Q: What does a collision-limit estimate on PBE0-D3(BJ) give for the gas-phase reaction SiEtCl3 → SiEtCl2 + Cl (remark: not checked against measurements)?
A: The log10 of the upper limit to the high-pressure-limit rate constant (s⁻¹) at 200 °C is -33.1, the log10 of the upper limit to the high-pressure-limit rate constant (s⁻¹) at 300 °C is -24.4 and the log10 of the upper limit to the high-pressure-limit rate constant (s⁻¹) at 400 °C is -18.2.

Task: estimate the a collision-limit estimate on CCSD(T)//PBE0-D3(BJ) result for the gas-phase reaction CrCp(CO)2(NO) → CrCp(CO)2 + NO (remark: not checked against measurements; a large T1 diagnostic).
Answer: log10 of the upper limit to the high-pressure-limit rate constant (s⁻¹) at 200 °C -14.2, log10 of the upper limit to the high-pressure-limit rate constant (s⁻¹) at 300 °C -8.3 and log10 of the upper limit to the high-pressure-limit rate constant (s⁻¹) at 400 °C -4.1

Q: What does a collision-limit estimate on ωB97M(2)//PBE0-D3(BJ) give for the gas-phase reaction MoCl3(OH)2 → MoCl2(OH)2 + Cl (remark: not checked against measurements)?
A: The log10 of the upper limit to the high-pressure-limit rate constant (s⁻¹) at 200 °C is -10.2, the log10 of the upper limit to the high-pressure-limit rate constant (s⁻¹) at 300 °C is -5.5 and the log10 of the upper limit to the high-pressure-limit rate constant (s⁻¹) at 400 °C is -2.1.

Task: estimate the a collision-limit estimate on PBE0-D3(BJ) result for the gas-phase reaction Mo(CO)5(thf) → Mo(CO)5 + THF (thf: tetrahydrofuran) (remark: not checked against measurements).
Answer: log10 of the upper limit to the high-pressure-limit rate constant (s⁻¹) at 200 °C 7.1, log10 of the upper limit to the high-pressure-limit rate constant (s⁻¹) at 300 °C 9.1 and log10 of the upper limit to the high-pressure-limit rate constant (s⁻¹) at 400 °C 10.5

Task: estimate the a collision-limit estimate on CCSD(T)//PBE0-D3(BJ) result for the gas-phase reaction AgCl(PMe3) → AgCl + PMe3 (remark: not checked against measurements).
Answer: log10 of the upper limit to the high-pressure-limit rate constant (s⁻¹) at 200 °C -2.6, log10 of the upper limit to the high-pressure-limit rate constant (s⁻¹) at 300 °C 1.0 and log10 of the upper limit to the high-pressure-limit rate constant (s⁻¹) at 400 °C 3.4

Task: estimate the a collision-limit estimate on CCSD(T)//PBE0-D3(BJ) result for the gas-phase reaction Ni(CO)3(thf) → Ni(CO)3 + THF (thf: tetrahydrofuran) (remark: not checked against measurements; at the collision or kT/h limit).
Answer: log10 of the upper limit to the high-pressure-limit rate constant (s⁻¹) at 400 °C 13.1

Q: What does a collision-limit estimate on ωB97M(2)//PBE0-D3(BJ) give for the gas-phase reaction PtCp2 → PtCp + Cp (remark: not checked against measurements)?
A: The log10 of the upper limit to the high-pressure-limit rate constant (s⁻¹) at 200 °C is -19.8, the log10 of the upper limit to the high-pressure-limit rate constant (s⁻¹) at 300 °C is -12.7 and the log10 of the upper limit to the high-pressure-limit rate constant (s⁻¹) at 400 °C is -7.7.

Q: What does a collision-limit estimate on CCSD(T)//PBE0-D3(BJ) give for the gas-phase reaction Ti(NH2)2(NMe2)2 → Ti(NH2)2(NMe2) + NMe2 (remark: not checked against measurements)?
A: The log10 of the upper limit to the high-pressure-limit rate constant (s⁻¹) at 200 °C is -17.2, the log10 of the upper limit to the high-pressure-limit rate constant (s⁻¹) at 300 °C is -10.8 and the log10 of the upper limit to the high-pressure-limit rate constant (s⁻¹) at 400 °C is -6.2.

Task: estimate the a collision-limit estimate on r2SCAN-D4//PBE0-D3(BJ) result for the gas-phase reaction Hf(nBu)(NMe2)3 → Hf(NMe2)3 + nBu (remark: not checked against measurements).
Answer: log10 of the upper limit to the high-pressure-limit rate constant (s⁻¹) at 200 °C -11.4, log10 of the upper limit to the high-pressure-limit rate constant (s⁻¹) at 300 °C -5.8 and log10 of the upper limit to the high-pressure-limit rate constant (s⁻¹) at 400 °C -1.9

Q: What does a collision-limit estimate on ωB97M-V//PBE0-D3(BJ) give for the gas-phase reaction SiF2Cl2 → SiF2Cl + Cl (remark: not checked against measurements)?
A: The log10 of the upper limit to the high-pressure-limit rate constant (s⁻¹) at 200 °C is -36.2, the log10 of the upper limit to the high-pressure-limit rate constant (s⁻¹) at 300 °C is -26.8 and the log10 of the upper limit to the high-pressure-limit rate constant (s⁻¹) at 400 °C is -20.3.

Task: estimate the a collision-limit estimate on ωB97M-V//PBE0-D3(BJ) result for the gas-phase reaction GeH3Et → GeH2Et + H (remark: not checked against measurements).
Answer: log10 of the upper limit to the high-pressure-limit rate constant (s⁻¹) at 200 °C -22.0, log10 of the upper limit to the high-pressure-limit rate constant (s⁻¹) at 300 °C -15.2 and log10 of the upper limit to the high-pressure-limit rate constant (s⁻¹) at 400 °C -10.4

Q: What does a collision-limit estimate on ωB97M(2)//PBE0-D3(BJ) give for the gas-phase reaction Mo(OH)5 → Mo(OH)4 + OH (remark: not checked against measurements)?
A: The log10 of the upper limit to the high-pressure-limit rate constant (s⁻¹) at 200 °C is -21.0, the log10 of the upper limit to the high-pressure-limit rate constant (s⁻¹) at 300 °C is -14.0 and the log10 of the upper limit to the high-pressure-limit rate constant (s⁻¹) at 400 °C is -9.2.

Task: estimate the a collision-limit estimate on ωB97M-V//PBE0-D3(BJ) result for the gas-phase reaction Ge(SiMe3)4 → Ge(SiMe3)3 + SiMe3 (remark: not checked against measurements).
Answer: log10 of the upper limit to the high-pressure-limit rate constant (s⁻¹) at 200 °C -13.3, log10 of the upper limit to the high-pressure-limit rate constant (s⁻¹) at 300 °C -7.2 and log10 of the upper limit to the high-pressure-limit rate constant (s⁻¹) at 400 °C -2.9

Task: estimate the a collision-limit estimate on PBE0-D3(BJ) result for the gas-phase reaction NbF5(py) → NbF5 + pyridine (py: pyridine) (remark: not checked against measurements).
Answer: log10 of the upper limit to the high-pressure-limit rate constant (s⁻¹) at 200 °C 5.2, log10 of the upper limit to the high-pressure-limit rate constant (s⁻¹) at 300 °C 7.5 and log10 of the upper limit to the high-pressure-limit rate constant (s⁻¹) at 400 °C 9.1

Q: What does a collision-limit estimate on CCSD(T)//PBE0-D3(BJ) give for the gas-phase reaction BiMe2(NMe2) → BiMe2 + NMe2 (remark: not checked against measurements)?
A: The log10 of the upper limit to the high-pressure-limit rate constant (s⁻¹) at 200 °C is -1.5, the log10 of the upper limit to the high-pressure-limit rate constant (s⁻¹) at 300 °C is 2.1 and the log10 of the upper limit to the high-pressure-limit rate constant (s⁻¹) at 400 °C is 4.6.

Task: estimate the a collision-limit estimate on PBE0-D3(BJ) result for the gas-phase reaction CaI2 → CaI + I (remark: not checked against measurements).
Answer: log10 of the upper limit to the high-pressure-limit rate constant (s⁻¹) at 200 °C -22.3, log10 of the upper limit to the high-pressure-limit rate constant (s⁻¹) at 300 °C -15.6 and log10 of the upper limit to the high-pressure-limit rate constant (s⁻¹) at 400 °C -10.8